Calculated properties

optB88-vdW//rev-vdW-DF2 gives the reaction Pt(CH3)(Cp)* → Pt(Cp)* + CH3* on Si-terminated PtSi(011) (axes b < a < c) (remark: this method puts whole depositions too far uphill; the surface itself rearranges) a surface reaction energy ΔE, each adsorbate in its own cell of -1.16 eV. r2SCAN predicts that amorphous Sn-Zn-O (Sn:Zn = 1:2) (remark: a learned potential made the glass; not checked against measurements) has an average Sn-O bond length of 2.078 Å, an average Zn-O bond length of 2.019 Å, a mean coordination number (CN) of Sn of 5.72, a mean coordination number (CN) of Zn of 4.24 and a mean coordination number (CN) of O of 3.55. ωB97M-V//ωB97X-D3(BJ) gives the gas-phase dissociation ZrF4(PMe3)⁻ → ZrF3(PMe3)⁻ + F (remark: not checked against measurements; a ground state's spin is unsure; the ion is at best metastable; a dipole-bound anion wouldn't show in this basis) a dissociation energy at 0 K of 6.40 eV. r2SCAN+rVV10 gives the reaction O-SiMe(OMe)2* + H2O → O-SiMe(OH)(OMe)* + MeOH (co-reactant's ligand exchange; following O-H* + SiMe(OMe)3 → O-SiMe(OMe)2* + MeOH; the grafted Si is bonded to one O of the surface) on amorphous SiO₂ surface bearing 4.1 OH groups per nm² (in-plane supercell area 1.45 nm²) (remark: one patch of a glass that a learned potential made) a bond distance of the new Si-O bond in the product state of 1.64 Å and a bond distance of the new H-O bond in the product state of 0.98 Å. r2SCAN+rVV10 gives the reaction Si-O + H2O → Si-OH + H-O of one molecule with one Si-O bond in x = 1.5 composition of a-SiOₓ modeled by Si₄₄O₆₆ (scission of a representative 1.6 Å bond, with 4 O around the attacked silicon and 2 Si subtending 156° at the leaving oxygen) (remark: the glass is a bond-switching model) a ZPE(pre-reaction complex) − ZPE(free molecule) − ZPE(empty glass) of 0.14 eV. scalar-relativistic MP2 predicts that an isolated neutral K–Sr atom pair (lowest-energy state found, with respect to the isolated atoms) (remark: not checked against measurements) has an interaction energy at a separation of 2.6 Å of 2.158 eV, an interaction energy at a separation of 2.8 Å of 1.516 eV, an interaction energy at a separation of 3 Å of 1.028 eV, an interaction energy at a separation of 3.25 Å of 0.591 eV, an interaction energy at a separation of 3.5 Å of 0.314 eV and an interaction energy at a separation of 3.75 Å of 0.153 eV. rev-vdW-DF2 predicts that the reaction cyclo[CCCHCHCH]* → CHCHCHCC* on Ni/Si-terminated NiSi(111) precovered with 13.0 Si per nm² (slab cell with a surface area of 1.16 nm²) (remark: this method missed its lab check on clean surfaces' barriers; the surface itself rearranges) has a forward activation barrier from the adsorbed reactant of 2.21 eV, a reverse activation barrier from the adsorbed product of 1.14 eV and a ΔE_TS relative to the clean surface (gas-phase reference for both) of 0.21 eV. B2GP-PLYP-D3(BJ)//ωB97X-D3(BJ) predicts that the gas-phase ion-pair formation e⁻ + NbO2F → NbOF⁺ + O⁻ + e⁻ (remark: not checked against measurements) has a reaction threshold energy from thermochemistry at 0 K of 13.50 eV. r2SCAN with semicore states gives an O atom (bonded to 2 In and 1 Zn at 1.93 to 2.05 Å) in InGaZnO₄ (amorphous, low density, 5.53 g/cm³) (no defects, quench #7) (remark: such values missed their lab check; a learned potential made the glass) a ¹⁷O QCC (C_Q) of 5.61 MHz. optB88-vdW//rev-vdW-DF2 predicts that the reaction AlCpCl* → Al(Cp)* + Cl* on Al-terminated Al3Ta(110) (remark: the same calculation in rev-vdW-DF2 missed its lab check; the top lies below the separated reactants or products) has a forward activation barrier from the adsorbed reactant of 0.31 eV. r2SCAN gives wurtzite-type Al₀.₆₇Sc₀.₃₃N with lanthanum substituted on 2.08% of the cation sites (no applied stress, one SQS realization with cell contents Al₃₁Sc₁₆LaN₄₈) a static dielectric tensor component ε_11 = ε_22 at constant strain (3 ∥ c) of 9.95 and a low-frequency dielectric constant for E ∥ c, clamped cell of 13.63. ωB97M-V/SMD//B3LYP-D4 with no outer waters gives the aqueous [B(C₃H₃O₄)(OH)₂(H₂O)] complex (tetrahedral, singlet, ligand bound by 1 carboxyl O, protonated at carboxyl O; ligand, in any protonation state: malonate) an IAO net charge q(B) of 0.94 e, an intrinsic atomic orbital charge on the malonate ligand of -0.48 e, an IAO charge per coordinated OH group (avg.) of -0.38 e, a q_IAO(H2O ligand) of 0.31 e and a charge of the most positive hydrogen atom in the intrinsic atomic orbital basis of 0.454 e. optB88-vdW//rev-vdW-DF2 gives CH₃CH₂C adsorbate on the silicon-terminated (111) face of TiSi₂ in the C54 structure (remark: the same calculation in rev-vdW-DF2 missed its lab check) a formation energy w.r.t. CH₄(g) + H₂(g) of 2.38 eV. B2GP-PLYP-D3(BJ)//ωB97X-D3(BJ) gives the gas-phase dissociative electron attachment e⁻ + NH2Cl → NH2 + Cl⁻ (remark: not checked against measurements) a reaction threshold energy from thermochemistry at 0 K of -1.07 eV. unimolecular rate theory on PBE0-D3(BJ) predicts that gaseous IrF5 (10 Pa partial pressure, N₂ buffer gas at 100 Pa) (remark: the same calculation in ωB97M-V missed its lab check on main-group rates) has a common logarithm of the upper bound to the total one-step unimolecular thermal decomposition rate in s⁻¹ at 100 °C of -8.5, a common logarithm of the upper bound to the total one-step unimolecular thermal decomposition rate in s⁻¹ at 200 °C of -3.7, a common logarithm of the upper bound to the total one-step unimolecular thermal decomposition rate in s⁻¹ at 300 °C of -0.8, a common logarithm of the upper bound to the total one-step unimolecular thermal decomposition rate in s⁻¹ at 400 °C of 1.0 and a temperature giving an upper bound of 0.01 s⁻¹ on the total first-order rate constant for one-step unimolecular decomposition of 255 °C. r2SCAN predicts that O on S's site next to a vacancy of S in 2H-MoS2 (P63/mmc) (2H polytype, at the measured lattice, charge 0, C3v symmetry, local vibrational mode: the highest of 2) has a harm. freq. of 580 cm^-1 and a harmonic LVM frequency with the defect's ¹⁶O replaced by ¹⁸O of 554 cm^-1. RPBE//r2SCAN+rVV10 predicts that the reaction O(surface) + 2 HF(g) → 2 F(surface) + H2O(g) on initially clean monoclinic HfO₂(1̄11) with 3.1 × 10¹⁴ O atoms per cm² replaced, each by 2 F atoms (1.31 nm² slab cell) (remark: not checked against measurements) has a coverage-averaged reaction energy, 0 → this coverage of -1.68 eV and a coverage-averaged reaction energy, 1.5 nm⁻² → this coverage of -1.50 eV. optB88-vdW//rev-vdW-DF2 predicts that AlH(CH₃)Br adsorbed on Al-terminated γ-TiAl(110) (remark: the same calculation in rev-vdW-DF2 missed its lab check; some starts fell apart, so it may be short-lived) has an adsorption energy ΔE_ads (exothermic negative) of -1.81 eV and an energy of formation from Al(s), HBr(g), CH₄(g) and H₂(g) of -2.03 eV. ωB97M-V//ωB97X-D3(BJ) gives the gas-phase dissociative electron attachment e⁻ + SiHF → SiF + H⁻ (remark: not checked against measurements) a reaction threshold energy from thermochemistry at 0 K of 2.42 eV. optB88-vdW//r2SCAN+rVV10 gives the reaction HfCp2Me2 → Hf(C5H5)2Me* + Me* (HfCp2Me2 = bis(cyclopentadienyl)dimethylhafnium) on bare Ru(0001) (1.01 nm² cell) (remark: not checked against measurements) an adsorbed-product state energy with respect to the isolated reactants of -2.42 eV. B2GP-PLYP-D3(BJ)//ωB97X-D3(BJ) predicts that the gas-phase dissociative ionization e⁻ + GeBr2I → GeBr2 + I⁺ + 2 e⁻ (remark: not checked against measurements) has a reaction threshold energy from thermochemistry at 0 K of 11.20 eV. scalar-relativistic MP2 gives an isolated pair of neutral Ti and Hf atoms (lowest electronic state found, head-on collision, by centre-of-mass energy) (remark: not checked against measurements; lacks spin-orbit coupling, which matters here; far from CCSD(T), as second order isn't enough) a distance of closest approach at 3 eV of 1.589 Å, a distance of closest approach at 10 eV of 1.458 Å and a distance of closest approach at 30 eV of 1.282 Å. HSE06-D3(BJ)//r2SCAN+rVV10 predicts that the reaction Al* + 3 F* + HNMe2(g) → Al vacancy + AlF2(NMe2)(g) + HF(g) at a top Al atom (originally bonded to 3 F and 3 O) on α-Al₂O₃(0001) slab with a fluorinated surface holding 10.2 F per nm² (surface: rebuilt, cell area: 1.37 nm²) (remark: r2SCAN+rVV10 missed its lab check on which materials etch; the starting site has a lower form; the surface has many rebuilt forms, and lower ones may exist) has an overall reaction energy per removed atom of 5.37 eV. ωB97X-D3(BJ) gives the saddle point of the gas-phase HfCl₄ + SiH(NH₂)₃ → HfHCl₃ + SiCl(NH₂)₃ reaction (singlet path; second reactant: a molecular model of a hydride on nitride; surface modeled: silicon nitride) (remark: another of the model's groups binds in the highest saddle, which may lie too low) an imaginary frequency magnitude of 84 cm^-1, a length of the extra hafnium-nitrogen bond connecting the two reaction partners of 2.33 Å, a bond order (Mayer) of the additional Hf···N bonding interaction between the reactants of 0.43, a length of the extra hafnium-silicon bond connecting the two reaction partners of 3.02 Å, a bond order (Mayer) of the additional Hf···Si bonding interaction between the reactants of 0.15 and a sum of Hirshfeld atomic charges Σq over the fragment from reactant 1 of -0.19 e.